TiO2(B) (C2/m), Pd substituting for Ti (5-fold site), 1 in 12 / HSE06 / ΔE_sub: 9.67 eV
gamma-Mg₂GeO₄, point defect Cd(Mg), 1 in 16 / PBEsol / ΔE_sub: 4.14 eV